First-principles data

Cd migration by the vacancy mechanism in Re (P63/mmc) (on Re's site, paired with a vacancy of Re) was studied in PBEsol on r2SCAN geometries (remark: the same calculation in r2SCAN missed its lab check on differences between solutes), where its activation energy of diffusion with equilibrium vacancies equals 4.98 eV and its extrinsic diffusion activation energy (fixed vacancy concentration) equals 1.49 eV. Within optB86b-vdW on r2SCAN geometries, vacancy-mediated Os diffusion in trigonal Al3Ni2 (No. 164) (on Ni's site, paired with a vacancy of Ni, rich limits set by the pure elements or spontaneous vacancies, ignoring other compounds) (remark: the same calculation in r2SCAN missed its lab check; diffusion in real samples may be far faster) is found to have an Ea for diffusion, equilibrium cv, Ni-rich of 4.71 eV and an Ea for diffusion, equilibrium cv, Al-rich of 3.17 eV. Vacancy-mediated Be diffusion in orthorhombic MoN (No. 62) (on Mo's site, paired with a vacancy of Mo, axes b < c < a, rich limits set by the pure elements or spontaneous vacancies, ignoring other compounds) was studied in RPBE on r2SCAN geometries (remark: the same calculation in r2SCAN missed its lab check; the perfect host can distort, which makes this less sure; a structure wasn't relaxed in its final electronic state; diffusion in real samples may be far faster), where its Ea for diffusion, equilibrium cv, Mo-rich equals 2.39 eV and its Ea for diffusion, equilibrium cv, N-rich equals 1.95 eV. Within PBEsol on r2SCAN geometries, vacancy-mediated K diffusion in orthorhombic NiSi (No. 62) (on Si's site, paired with a vacancy of Si, axes b < a < c, rich limits set by the pure elements or spontaneous vacancies, ignoring other compounds) (remark: the same calculation in r2SCAN missed its lab check; an upper bound; diffusion in real samples may be far faster) is found to have an Ea for diffusion, equilibrium cv, Ni-rich of 1.18 eV and an Ea for diffusion, equilibrium cv, Si-rich of 2.36 eV. Within DFT-r2SCAN, vacancy-mediated Zr diffusion in cubic AlOs (No. 221) (starting from Zr on Os's site and a vacancy of Os, whose lowest pair has Zr moved to Al's site, rich limits set by the pure elements or spontaneous vacancies, ignoring other compounds) (remark: this method missed its lab check; an upper bound; diffusion in real samples may be far faster) is found to have an Ea for diffusion, equilibrium cv, Os-rich of 4.22 eV and an Ea for diffusion, equilibrium cv, Al-rich of 3.33 eV. Vacancy-mediated Sb diffusion in cubic AlRh (No. 221) (on Al's site, paired with a vacancy of Al, rich limits set by the pure elements or spontaneous vacancies, ignoring other compounds) was studied in PBEsol on r2SCAN geometries (remark: the same calculation in r2SCAN missed its lab check; an upper bound; diffusion in real samples may be far faster), where its Ea for diffusion, equilibrium cv, Rh-rich equals 1.63 eV and its Ea for diffusion, equilibrium cv, Al-rich equals 3.56 eV. Within PBEsol on r2SCAN geometries, Pd migration by the vacancy mechanism in Ti3SiC2 (P63/mmc) (on Si's site, paired with a vacancy of Si) (remark: the same calculation in r2SCAN missed its lab check; diffusion in real samples may be far faster) is found to have a Q with thermal equilibrium vacancies (relative to bulk Si) of 3.27 eV. Vacancy-mediated Ni diffusion in orthorhombic ZrSi2 (No. 63) (on Si's site, paired with a vacancy of Si, axes c < a < b, rich limits set by the pure elements or spontaneous vacancies, ignoring other compounds) was studied in optB86b-vdW on r2SCAN geometries (remark: the same calculation in r2SCAN missed its lab check; diffusion in real samples may be far faster), where its Ea for diffusion, equilibrium cv, Zr-rich equals 1.32 eV and its Ea for diffusion, equilibrium cv, Si-rich equals 2.33 eV. Within PBEsol on r2SCAN geometries, vacancy-mediated Hf diffusion in orthorhombic Mo2C (No. 60) (on Mo's site, paired with a vacancy of Mo, axes a < c < b, rich limits set by the pure elements or spontaneous vacancies, ignoring other compounds) (remark: the same calculation in r2SCAN missed its lab check; diffusion in real samples may be far faster) is found to have an Ea for diffusion, equilibrium cv, Mo-rich of 5.66 eV and an Ea for diffusion, equilibrium cv, C-rich of 5.35 eV. Within DFT-r2SCAN, Bi migration by the vacancy mechanism in NbAl3 (I4/mmm) (on Al's site, paired with a vacancy of Al, rich limits set by the pure elements or spontaneous vacancies, ignoring other compounds) (remark: this method missed its lab check; diffusion in real samples may be far faster) is found to have an Ea for diffusion, equilibrium cv, Nb-rich of 2.10 eV and an Ea for diffusion, equilibrium cv, Al-rich of 2.74 eV. Vacancy-mediated Pd diffusion in tetragonal WSi2 (No. 139) (on W's site, paired with a vacancy of W, rich limits set by the pure elements or spontaneous vacancies, ignoring other compounds) was studied in PBEsol on r2SCAN geometries (remark: the same calculation in r2SCAN missed its lab check; may not be converged with the cell's size; an upper bound; diffusion in real samples may be far faster), where its Ea for diffusion, equilibrium cv, W-rich equals 9.55 eV and its Ea for diffusion, equilibrium cv, Si-rich equals 8.21 eV. Vacancy-mediated Ir diffusion in hexagonal WC (No. 187) (on W's site, paired with a vacancy of W, rich limits set by the pure elements or spontaneous vacancies, ignoring other compounds) was studied in optB86b-vdW on r2SCAN geometries (remark: the same calculation in r2SCAN missed its lab check; diffusion in real samples may be far faster), where its Ea for diffusion, equilibrium cv, W-rich equals 10.08 eV and its Ea for diffusion, equilibrium cv, C-rich equals 9.59 eV. Vacancy-mediated Cu diffusion in hexagonal NbSi2 (No. 180) (on Si's site, paired with a vacancy of Si, rich limits set by the pure elements or spontaneous vacancies, ignoring other compounds) was studied in PBEsol on r2SCAN geometries (remark: the same calculation in r2SCAN missed its lab check; diffusion in real samples may be far faster), where its Ea for diffusion, equilibrium cv, Nb-rich equals 2.70 eV and its Ea for diffusion, equilibrium cv, Si-rich equals 3.69 eV. Within PBEsol on r2SCAN geometries, vacancy-mediated K diffusion in cubic Rh (No. 225) (on Rh's site, paired with a vacancy of Rh) (remark: the same calculation in r2SCAN missed its lab check on differences between solutes) is found to have an activation energy of diffusion with equilibrium vacancies of 3.35 eV and an extrinsic diffusion activation energy (fixed vacancy concentration) of 1.18 eV. Vacancy-mediated Au diffusion in trigonal Ta2C (No. 164) (on Ta's site, paired with a vacancy of Ta, rich limits set by the pure elements or spontaneous vacancies, ignoring other compounds) was studied in DFT-r2SCAN (remark: this method missed its lab check; diffusion in real samples may be far faster), where its Ea for diffusion, equilibrium cv, Ta-rich equals 7.78 eV and its Ea for diffusion, equilibrium cv, C-rich equals 6.68 eV. Within optB86b-vdW on r2SCAN geometries, vacancy-mediated Ni diffusion in hexagonal VN (No. 187) (on V's site, paired with a vacancy of V, rich limits set by the pure elements or spontaneous vacancies, ignoring other compounds) (remark: the same calculation in r2SCAN missed its lab check; diffusion in real samples may be far faster) is found to have an Ea for diffusion, equilibrium cv, V-rich of 6.61 eV and an Ea for diffusion, equilibrium cv, N-rich of 3.88 eV.